First-principles data

crystal & symmetry & case & theory & remark & result \\
\hline
Mo-O hydrolysis step in acidic wet etching of MoO3 (modeled by the MoO2(OH)-OMoO2OH cluster) with aqueous H3O⁺ & - & with 4 extra water molecules treated explicitly, 1 mol L⁻¹ etchant, via hydrolysis & B3LYP-D4/C-PCM & this method missed its lab check; the metal has fewer neighbors than in many solids, so may react far more easily than its film; the metal may hold too few waters; ωB97M-V's barriers on metals are below measured ones; forms with a further bridge, which can be much lower, were left out & G(top) − G(bottom) at 25 °C for the two points that set the ωB97M-V barrier 63.5 kJ mol⁻¹ \\
interfacial diffusion of Ti at the Rh(111)/α-Al2O3(0001) coincidence interface with Al termination & - & 3:1 coincidence cell, rotation angle 30°, Al2O3 strained by -2.2% and -2.2% & RPBE & the same calculation in r2SCAN missed its lab check; an idealized interface; the cell's two interfaces act on each other across the thin layer & energy difference between substitutional Ti and the most stable state of Ti there 0.00 eV \\
Si(001)-2×1 with all other surface sites capped by H & - & gain peak (mostly the antisymmetric Ge-H stretch of GeH3 bonded to Ge) in the infrared difference spectrum (after less before, reacting groups only, field normal to the surface, 20 cm-1 line width) of the step GeH4(g) → GeH3* + H* (at the two atoms of one dimer (bare Ge and bare Ge)), slab model with a cell area of 2.4 nm² & r2SCAN+rVV10 & not checked against measurements; the product may have lower forms & IR intensity gain per cell, expressed as a single line of equal peak height 24 km/mol \\
am-InGaZnO4 & - & Ga atom (bonded to 4 O; 3.86 Å from the defect) at an O vacancy (charge +2; the missing O was bonded to 1 In and 2 Zn; nearest metals Zn at 2.0 Å, In at 2.2 Å, Zn at 2.4 Å, Ga at 2.7 Å and Ga at 2.7 Å) & r²SCAN & not checked against measurements; a learned potential made the glass; without the cell's charged background, about 0.2 eV higher per unit of positive charge; with the core hole its sign may differ & initial-state Ga 1s core-level binding energy shift relative to the Ga average in the defect-free film 0.33 eV; Ga 1s binding energy shift in the initial-state approximation, relative to the same atom without the defect -0.06 eV \\
cleavage of the Ge-H bond of GeH2(GeH3)-H (a cluster model of germanium) by OH⁻ with N(CH3)4⁺ in aqueous solution & - & microsolvated by 3 additional H2O, c(preassociated etchant) = 1 mol/L, direct path without an adduct & LC-ωPBE-D3(BJ)/SMD//B3LYP-D4 & this method missed its lab check; rough, as its top isn't a saddle; ωB97M-V's barriers for Ge and SiGe are far above those from measured etch rates & largest free energy barrier at 25 °C measured from the reactants or any preceding minimum 114.5 kJ mol⁻¹; base-10 logarithm of the per-bond Eyring rate in s⁻¹ at 25 °C and a pre-associated etchant concentration of 1 mol L⁻¹ -7.3 \\
unpassivated (110) face of rutile-structured SnO2 & - & ordered monolayer of the carboxylic acid C13H26O2 (R-COOH → RCOO* + H*, R = dodecyl, H* on a surface anion), 2-molecule cell, 3.11 molecules/nm² & rev-vdW-DF2 & this kind of calculation missed its lab check; sensitive to the slab's thickness & monolayer thickness (top atom of the uncoated surface to top atom of the molecules, excluding H) 9.8 angstrom \\
oxygen-vacancy–sulfur complex near the interface of o-Hf0.5Zr0.5O2(100) grown on a-SiO2 & - & within orthorhombic-phase Hf0.5Zr0.5O2 at a distance of 0.7 Å from interface 1 & HSE & one site in one model & total spin moment in charge state 0 0.00 μ_B; length of the shortest bond formed by the S atom, with Zr, charge state 0 2.380 angstrom; atomic charge of S in the intrinsic atomic orbital basis, charge state 0 -0.45 e \\
uncovered (0001) face of cobalt & - & surface Co atom (bonded to 9 Co, and to Si of the adsorbate; level with the adsorbate-free surface's top heavy atom) beside reacted SiI4 (split into Si (on Co) and 4 × I (on Co)), adsorbed at a surface density of 1.19 × 10¹⁴ per cm² & r2SCAN on r2SCAN+rVV10 geometries & other products may be lower & ground-state partial charge on Co from Bader analysis -0.17 e; Bader charge of Co with the core hole (hole charge included) -0.22 e; ground-state spin moment on the cobalt atom 1.59 μ_B; spin magnetic moment localised on the cobalt site with the core-level vacancy present 0.32 μ_B \\
amorphous In-Ga-Zn-O (In:Ga:Zn = 2:1:2) & - & O atom (bonded to 2 In and 1 Zn; 3.54 Å from the defect) at an O vacancy (charge +2; the missing O was bonded to 3 In and 1 Zn; nearest metals Zn at 2.0 Å, In at 2.2 Å, In at 2.6 Å, Zn at 2.8 Å and In at 3.2 Å) & r²SCAN & not checked against measurements; a learned potential made the glass; without the cell's charged background, about 0.2 eV higher per unit of positive charge; with the core hole its sign may differ & initial-state O 1s core-level binding energy shift relative to the O average in the defect-free film -0.53 eV; O 1s binding energy shift in the initial-state approximation, relative to the same atom without the defect 0.06 eV \\
NH2/NH-terminated β-Si3N4(0001) (6.0 NH2 nm⁻², 6.0 NH nm⁻²) & - & reaction N-H* + SiHCl3 → N-SiHCl2* + HCl (first ligand exchange), 1.50 nm² simulation cell & transition-state theory on ωB97M-V//r2SCAN+rVV10 with a CCSD(T) cluster correction & r2SCAN+rVV10 missed its lab check on barriers; a lower path may exist & log10 of the rate constant in s⁻¹ from the adsorbed state at 300 °C 7.5; log10 of the rate constant in s⁻¹ from the adsorbed state at 400 °C 8.1 \\
amorphous In-Zn oxide (In:Zn = 2:1) & - & O atom (bonded to 3 In and 1 Zn; 3.03 Å from the defect) at an O vacancy holding one H (charge +1; as H on metal; the missing O was bonded to 3 In and 1 Zn; nearest metals In at 2.3 Å, In at 2.4 Å, In at 2.4 Å, Zn at 2.7 Å and In at 2.9 Å) & r²SCAN & such values missed their lab check; a learned potential made the glass; the structure isn't a minimum in HSE06; includes a lasting rearrangement of the glass & oxygen-17 quadrupolar coupling C_Q 1.59 MHz; EFG tensor asymmetry 0.49 \\
the reaction RuF5* + AlCl3* → AlCl3F* + RuF4* on Al/Ru-terminated RuAl(110) & - & - & r2SCAN+rVV10//rev-vdW-DF2 & this method puts whole depositions too far uphill; the energy of spin polarization is rev-vdW-DF2's; the slab's lower magnetic state isn't used & ΔE_rxn (species adsorbed separately) -1.19 eV \\
amorphous GeO2 & - & reaction Ge-O + NH3 → Ge-NH2 + H-O of one molecule with one Ge-O bond, at one 1.76 Å bond picked as typical, with the attacked Ge bonded to O at 1.74, O at 1.75, O at 1.76 and O at 1.77 Å, and the leaving O to 2 Ge at an angle of 126° to the bond, with the molecule beside it, before it reacts & r2SCAN+rVV10 & a learned potential made the glass; other bonds change too & distance between the attacked Ge and the leaving O 1.74 angstrom; r(Ge_attacked–N_molecule) 3.86 angstrom; N–H distance (N from the molecule, H the transferred atom) 1.02 angstrom; distance between the leaving O and the transferred H 2.74 angstrom \\
cleavage of one Br atom from adsorbed SiH2Br2 to form SiH2Br* and Br* on the Sc/Si termination of ScSi(010) (axes chosen so that c < a < b) & - & - & harmonic transition-state theory on optB88-vdW//rev-vdW-DF2 & the same calculation in rev-vdW-DF2 missed its lab check on barriers; an adsorbate has partly split; it probably has a faster way to split; no saddle was found on the path & log₁₀ of the forward rate constant kf (s⁻¹) at 200 °C 13.0; log₁₀ of the forward rate constant kf (s⁻¹) at 300 °C 13.1; log₁₀ of the forward rate constant kf (s⁻¹) at 400 °C 13.1 \\
amorphous MgSiO3 & - & one He atom, at one cell's lowest site, centred 2.64 Å from the nearest atom of the undisturbed glass, closest contact He to O 2.67 Å & PBE0-D3(BJ) on r2SCAN+rVV10 geometries & not checked against measurements; a learned potential made the glass & binding energy of the dissolved species in the host (free gas as zero, negative if bound) 0.02 eV \\
4H-SiC & P63mc & F at an interstitial site complexed with Al on the Si site, at the h site of Si, total magnetic moment 1 μ_B for q = -1 and 0 μ_B for q = -2 & r²SCAN & one charge is never the lowest (negative U); the pair isn't bound at some charges; such energies were too low in their lab check & Eem for electron capture at q = -1 (vertical, if radiative) 0.84 eV; Franck-Condon photoionization energy for hole release from charge -1 1.77 eV \\
uncovered (0001) face of titanium & - & C atom (in C4H10NSi; bonded to 2 H and Si, and to 3 Ti of the surface) of reacted SiMe2(NMe2)2 (split into C4H10NSi (on Ti), 2 × H (on Ti) and C2H6N (on Ti)), adsorbed at a surface density of 0.84 × 10¹⁴ per cm² & r2SCAN ΔSCF on r2SCAN+rVV10 geometries & its lab check passed, but had no case like this; other products may be lower & binding energy of the C 1s photoemission line (zero at the Fermi level, calibrated using one measured line) 283.69 eV \\
zinc-blende InAs & - & W on the In site, charge state +1, 2 unpaired electrons, free-carrier scattering neglected, defect concentration 1 × 10²⁰ cm⁻³ & r2SCAN + T-matrix and Boltzmann transport & this method missed its lab check on dopants that give free carriers; the defect's scattering is probably a little low; leaves out scattering by the defect's spin or reorientation; the host's gap nearly or wholly closes in this functional & lattice contribution to the thermal conductivity at 200 K 26.4 W m⁻¹ K⁻¹; lattice contribution to the thermal conductivity at 400 K 13.5 W m⁻¹ K⁻¹; lattice contribution to the thermal conductivity at 600 K 8.64 W m⁻¹ K⁻¹ \\
clean a-Al2O3 slab & - & surface Al atom (bonded to 5 O; 2.4 Å below the adsorbate-free surface's top heavy atom) beside reacted acetylacetone (enol) (split into C5H7O2 (on Al) and H (on O)), adsorbed at a surface density of 0.90 × 10¹⁴ per cm² & r2SCAN on r2SCAN+rVV10 geometries & one small patch, and a learned potential made the glass; other products may be lower & ground-state partial charge on Al from Bader analysis 2.50 e; Bader charge of Al with the core hole (hole charge included) 2.97 e \\
F-43m BAs with [Te_As] = 1.1×10²¹ cm⁻³ (3.12% of As sites) & - & neutral dopants on a regular lattice, r2SCAN cell of the dopant-free crystal, SOC off & TASK on r2SCAN geometries & the same calculation in HSE06 missed its lab check & EF relative to the VB edge 1.827 eV; conduction-electron optical mass m_opt 0.351 m0; Drude plasma frequency 2.12 eV \\
uncovered (111) face of rhodium & - & O atom (in Cl3MoO; bonded to Mo) of the adsorbed product of the step MoOCl4 → MoOCl3* + Cl*, adsorbed at a surface density of 1.01 × 10¹⁴ per cm² & RPBE ΔSCF on r2SCAN+rVV10 geometries & its lab check passed, but had no case like this; the product may have lower forms & binding energy of the O 1s photoemission line (zero at the Fermi level, calibrated using one measured line) 529.86 eV \\
reaction SiH3N(CH3)2* → N(CH3)2* + SiH3* on Si-terminated tetragonal WSi2(112) precovered with 4.0 N(CH3)2 per nm² & - & periodic surface cell of 1.24 square nanometres & harmonic transition-state theory on r2SCAN+rVV10//rev-vdW-DF2 & the same calculation in rev-vdW-DF2 missed its lab check on clean surfaces' barriers; only an estimate, as no saddle converged; may be too fast, as any rise to the separated fragments isn't counted & log₁₀ of the forward rate constant kf (s⁻¹) at 200 °C -6.4; log₁₀ of the forward rate constant kf (s⁻¹) at 300 °C -3.5; log₁₀ of the forward rate constant kf (s⁻¹) at 400 °C -1.5; decadic logarithm of the reactive sticking coefficient at 300 °C in the absence of blocking by the layer -16.7 \\
Ir(111), with a quarter layer of O in fcc hollows (2×2) & - & band of the O-H stretch of weakly hydrogen-bonded OH bonded to two Ir (one mode per cell) at the reacting site after the step Ru(EtCp)2 → C14H17Ru* + H* (Ru(EtCp)2 dissociates at a C-H bond of an ethyl's CH3), 1.0 nm² cell & r2SCAN+rVV10 & such values missed their lab check in r2SCAN+rVV10; the product may have lower forms & harmonic normal-mode frequency 3622 cm⁻¹; harmonic wavenumber after deuteration (H → D) 2636 cm⁻¹ \\
SiHCl3 adsorbed on Si-terminated CoSi2(111) carrying 3.4 preadsorbed C2H5C5H4 per nm² & - & periodic surface cell of 1.49 square nanometres & optB88-vdW//rev-vdW-DF2 & the same calculation in rev-vdW-DF2 missed its lab check on clean surfaces; the layer has a lower arrangement that the search missed & adsorption energy (negative values indicate binding) -0.58 eV \\
A-type La2O3 & - & H at an interstitial site complexed with Zr on the La site, charge +1, spin 1/2, about C1 symmetry, nucleus: La with 7 O at 2.34 to 2.84 Å, 4.78 Å from the atom with the most spin & PBEsol on HSE06 geometries & hardly checked against measurements for such a metal; this charge is never the stable one; the isotropic part lacks core polarization & A_iso(¹³⁹La) 51.6 MHz; anisotropic ¹³⁹La hyperfine coupling constant b (A∥ = a + 2b) -0.76 MHz \\
Ta(OH)3I2 + H2O → Ta(OH)4I + HI (gas-phase protonolysis) & - & - & r2SCAN-D4//ωB97X-D3(BJ) & the same calculation in ωB97M-V missed its lab check on activation energies & H(TS) − ΣH(isolated starting reactants) at 298 K for step 1 of 2 on the singlet path -27.2 kJ mol⁻¹ \\
interstitial oxygen near the interfaces of SiO2 with the two polar faces of GaN & - & 0.2 Å into the GaN from interface 1, the Ga face, (0001), of GaN against SiO2, bonded to 2 Ga + 1 N at charge +2, bonded to 3 Ga at charge -2 & HSE & one site in one model & total spin moment in charge state -1 1 μ_B; length of the shortest bond formed by the O atom, with Ga, charge state -1 1.897 angstrom; atomic charge of O in the intrinsic atomic orbital basis, charge state -1 -0.48 e; largest Hirshfeld atomic magnetic moment, on O, in charge state -1 0.71 μ_B \\
amorphous In-Ga-Zn-O (In:Ga:Zn = 2:3:1) & - & Ga atom (bonded to 5 O; 3.68 Å from the defect) at an O vacancy holding one H (charge -1; as H on metal; the missing O was bonded to 2 In, 1 Ga and 1 Zn; nearest metals In at 2.1 Å, Zn at 2.1 Å, Ga at 2.3 Å, In at 2.9 Å and Ga at 3.4 Å) & LAK on r2SCAN geometries & such values missed their lab check; a learned potential made the glass; it may ionize in a larger cell; metals trap two of the electrons, and in HSE06 such forms are almost never as stable as charge +1 & ⁷¹Ga quadrupole coupling C_Q (eQV_zz/h) -21.1 MHz \\
Ba,Ta-codoped polar orthorhombic Hf0.5Zr0.5O2 (Pca2₁) with 6.25% Ba and 12.5% Ta on the cation sites & - & cell relaxed to zero stress, single Hf13Zr13Ta4Ba2O64 SQS, all units switched together via the tetragonal structure & r2SCAN+rVV10 & - & mean displacement of the anion sublattice relative to the cation sublattice 0.590 angstrom; effective anion charge averaged over the switching path -1.92 e \\
2H-WSe2 & - & Se vacancy complexed with Re on the W site, 2H polytype, at the measured lattice, charge +1, atom: W with 5 Se at 2.49 to 2.53 Å and 1 Re at 3.07 Å, 2.5 Å from the defect & r2SCAN ΔSCF & such values missed their lab check, which had only other elements & W 4f initial-state CLS vs. defect-free bulk 0.56 eV \\
MgZnSe2 & P-4m2 & Ru on the Zn site, chemically ordered alloy & G0W0 from r2SCAN + r2SCAN+rVV10 relaxation energies & less sure for a partly filled d or f shell; the host's gap may be too narrow; not converged with the cell's size; not checked against measurements & (2+/+) thermodynamic transition level above the valence band edge 0.86 eV \\
Ga vacancy with added 2 H near the interface of Si3N4 on the polar faces of Al0.25Ga0.75N & - & 3.2 Å from interface 1 on the Al0.25Ga0.75N side, metal-face Al0.25Ga0.75N(0001) in contact with Si3N4 & HSE & one site in one model; this method missed its lab check & isotropic HFCC (14N) of the atom with the largest spin population, charge state 0 33.3 MHz \\